First-principles data

YNi2B2C in I4/mmm / DFT-PBEsol / lattice constant a 3.505 Å / lattice constant c 10.31 Å; vs experimental value: a = 3.52 Å (approximate)